At the r²SCAN level, Ti3AuCN (space group P-3m1) shows a spectral extent of optical hyperbolicity of 0.00 eV and a mean ε2 over 800–2500 nm (interband only, no Drude term) of 52.